gas-phase dissociative electron attachment e⁻ + ZnEt2(NH3) → ZnEt(NH3) + C2H5⁻ | r2SCAN-D4//ωB97X-D3(BJ) (remark: not checked against measurements) | thermochemical threshold at 0 K: 3.07 eV
gas-phase dissociative ionization e⁻ + Mo(C4H6)(CO) → Mo(CO) + 1,3-C4H6⁺ + 2 e⁻, ligand: butadiene | CCSD(T)//ωB97X-D3(BJ) (remark: not checked against measurements; some of this molecule's thresholds have a large triples correction) | thermochemical threshold at 0 K: 12.07 eV
Rh(CO)3 + Br⁻ channel of DEA to gaseous RhBr(CO)3 | B2GP-PLYP-D3(BJ)//ωB97X-D3(BJ) (remark: not checked against measurements) | thermochemical threshold at 0 K: -0.05 eV
the gas-phase dissociative electron attachment e⁻ + Fe(OH)(Me-amd) → Fe(Me-amd)⁻ + OH, Me-amd: N,N'-dimethylacetamidinato | ωB97M-V//ωB97X-D3(BJ) (remark: not checked against measurements) | thermochemical threshold at 0 K: 4.32 eV
gas-phase dissociative electron attachment e⁻ + MoO(NMe2) → Mo(NMe2) + O⁻ | PBE0-D3(BJ)//ωB97X-D3(BJ) (remark: not checked against measurements) | thermochemical threshold at 0 K: 5.08 eV
the gas-phase dissociative ionization e⁻ + CF3O → COF2 + F⁺ + 2 e⁻, parent molecule: trifluoromethoxy radical | ωB97M-V//ωB97X-D3(BJ) (remark: not checked against measurements) | thermochemical threshold at 0 K: 18.51 eV
dissociative attachment of a free electron to AsOF (gas phase, products AsF⁻ and O) | r2SCAN-D4//ωB97X-D3(BJ) (remark: not checked against measurements) | thermochemical threshold at 0 K: 4.55 eV
dissociative attachment of a free electron to GeHFCl (gas phase, products GeFCl⁻ and H) | B2GP-PLYP-D3(BJ)//ωB97X-D3(BJ) (remark: not checked against measurements) | thermochemical threshold at 0 K: 0.01 eV
the gas-phase dissociative electron attachment e⁻ + GeF2(OH) → GeF2 + OH⁻ | ωB97M-V//ωB97X-D3(BJ) (remark: not checked against measurements) | thermochemical threshold at 0 K: 0.13 eV
process RuOF2(g) + e⁻ → RuF2(g) + O⁺(g) + 2e⁻ | B2GP-PLYP-D3(BJ)//ωB97X-D3(BJ) (remark: not checked against measurements) | thermochemical threshold at 0 K: 18.09 eV
gas-phase EI fragmentation MgI(NH2) + e⁻ → [Mg(NH2)]⁺ + I + 2e⁻ | ωB97M-V//ωB97X-D3(BJ) (remark: not checked against measurements) | thermochemical threshold at 0 K: 10.51 eV
the gas-phase dissociative ionization e⁻ + VMe2 → VMe + CH3⁺ + 2 e⁻ | PBE0-D3(BJ)//ωB97X-D3(BJ) (remark: not checked against measurements) | thermochemical threshold at 0 K: 12.34 eV
gas-phase dissociative electron attachment e⁻ + SnMe2(NH2) → SnMe(NH2) + CH3⁻ | r2SCAN-D4//ωB97X-D3(BJ) (remark: not checked against measurements) | thermochemical threshold at 0 K: 1.31 eV
H⁻ + P(NH2)⁺ ion-pair channel of gas-phase PH(NH2) under electron impact | CCSD(T)//ωB97X-D3(BJ) (remark: not checked against measurements; a structure keeps a stray imaginary mode) | thermochemical threshold at 0 K: 9.97 eV
process FSO3H(g) + e⁻ → SO2(OH)(g) + F⁺(g) + 2e⁻, parent molecule: fluorosulfonic acid | r2SCAN-D4//ωB97X-D3(BJ) (remark: not checked against measurements) | thermochemical threshold at 0 K: 21.93 eV
dissociative attachment of a free electron to InCl(OH)2 (gas phase, products In(OH)2⁻ and Cl) | B2GP-PLYP-D3(BJ)//ωB97X-D3(BJ) (remark: not checked against measurements) | thermochemical threshold at 0 K: 1.29 eV
neutral Cl-loss channel leading to the loose ion–neutral complex [SiCl·THF]⁻ in gas-phase DEA to SiCl2·THF, thf: tetrahydrofuran | PBE0-D3(BJ)//ωB97X-D3(BJ) (remark: not checked against measurements) | thermochemical threshold at 0 K: 3.59 eV
gas-phase dissociative ionization e⁻ + TaCl3(NEtMe) → TaCl2(NEtMe)⁺ + Cl + 2 e⁻ | ωB97M-V//ωB97X-D3(BJ) (remark: not checked against measurements) | thermochemical threshold at 0 K: 11.12 eV
gas-phase dissociative electron attachment e⁻ + In(NEtMe)3 → In(NEtMe)2⁻ + NEtMe | ωB97M-V//ωB97X-D3(BJ) (remark: not checked against measurements) | thermochemical threshold at 0 K: 0.38 eV
the gas-phase ion-pair formation e⁻ + AlH(PH3) → AlH⁻ + PH3⁺ + e⁻ | PBE0-D3(BJ)//ωB97X-D3(BJ) (remark: not checked against measurements) | thermochemical threshold at 0 K: 9.76 eV
gas-phase ion-pair formation e⁻ + AlMe(NEtMe) → Al(NEtMe)⁺ + CH3⁻ + e⁻ | ωB97M-V//ωB97X-D3(BJ) (remark: not checked against measurements) | thermochemical threshold at 0 K: 9.10 eV
the gas-phase dissociative ionization e⁻ + Rh(hfac)(CO) → Rh(hfac) + CO⁺ + 2 e⁻, hfac: hexafluoroacetylacetonato | PBE0-D3(BJ)//ωB97X-D3(BJ) (remark: not checked against measurements; a ground state's spin is unsure) | thermochemical threshold at 0 K: 16.19 eV
the gas-phase dissociative ionization e⁻ + CoClBr2 → CoBr2 + Cl⁺ + 2 e⁻ | B2GP-PLYP-D3(BJ)//ωB97X-D3(BJ) (remark: not checked against measurements) | thermochemical threshold at 0 K: 14.67 eV
the gas-phase dissociative ionization e⁻ + SnHMe2 → SnMe2⁺ + H + 2 e⁻ | CCSD(T)//ωB97X-D3(BJ) (remark: not checked against measurements) | thermochemical threshold at 0 K: 9.69 eV
gas-phase dissociative ionization e⁻ + GeCl2(NMe2)2 → GeCl(NMe2)2 + Cl⁺ + 2 e⁻ | ωB97M-V//ωB97X-D3(BJ) (remark: not checked against measurements) | thermochemical threshold at 0 K: 17.07 eV
CHClBr + Br⁻ channel of DEA to gaseous CHClBr2 | ωB97M-V//ωB97X-D3(BJ) (remark: not checked against measurements) | thermochemical threshold at 0 K: -0.77 eV
the gas-phase dissociative ionization e⁻ + CuCl(SMe2) → CuCl⁺ + Me2S + 2 e⁻ | r2SCAN-D4//ωB97X-D3(BJ) (remark: not checked against measurements) | thermochemical threshold at 0 K: 11.89 eV
Cl⁻ + YCl2(NH3)⁺ ion-pair channel of gas-phase YCl3(NH3) under electron impact | B2GP-PLYP-D3(BJ)//ωB97X-D3(BJ) (remark: not checked against measurements) | thermochemical threshold at 0 K: 7.78 eV
gas-phase dissociative ionization e⁻ + Hf(MeCp)(NMe2) → Hf(NMe2) + MeCp⁺ + 2 e⁻ | ωB97M-V//ωB97X-D3(BJ) (remark: not checked against measurements; a ground state's spin is unsure; spin-contaminated) | thermochemical threshold at 0 K: 12.13 eV
gas-phase dissociative ionization e⁻ + Sr(C5Me5) → Sr + C5Me5⁺ + 2 e⁻ | ωB97M-V//ωB97X-D3(BJ) (remark: not checked against measurements) | thermochemical threshold at 0 K: 9.29 eV
gas-phase DEA reaction e⁻ + IBr → I⁻ + Br | CCSD(T)//ωB97X-D3(BJ) (remark: not checked against measurements) | thermochemical threshold at 0 K: -1.26 eV
process GeBr2(g) + e⁻ → GeBr(g) + Br⁺(g) + 2e⁻ | CCSD(T)//ωB97X-D3(BJ) (remark: not checked against measurements) | thermochemical threshold at 0 K: 15.04 eV